Calculated properties

crystal, symmetry, lab value, method, formation energy from the elements [eV/atom]
SrZnOTe, P63mc, -, r2SCAN, -1.8
dibarium silicate, P213, Ba2SiO4 (Pnma): formation enthalpy -549.03 kcal/mol (298 K), r²SCAN0, -3.2
tetragonal arsenic anhydride, -, As2O5 (amorphous): formation enthalpy -925 kJ/mol (298.15 K), HSE06, -1.1
Ta2WRe, Cmmm, -, r2SCAN, -0.2
KCuTe2Se2, P212121, -, r2SCAN, -0.5
Ni9MnTi6O24, R3, -, r²SCANh, -2.3
tantalum diboride, R-3m, TaB2 (P6/mmm): formation enthalpy -209.2 kJ/mol (298 K), PBEsol, -0.7
LiBa2Sr2CeCd4As7, R3m, -, r2SCAN, -1.0
ZnAl2HfN4, Pmn21, -, r2SCAN, -1.3
Ba3MgTiWO9, P63mc, -, HSE06, -2.9
V6IrSi, F4132, -, r2SCAN, -0.5
a-type potassium trifluorocuprate(II), I4/mcm, -, HSE06, -2.3
Sc3C2, P-3m1, -, r²SCAN+D4, -0.6
Sc3TaO7, Cm, -, r2SCAN, -3.6
LiLaSn, F-43m, -, r2SCAN, -0.6
CaYNbVO6, Pc, -, r²SCAN+U, -3.3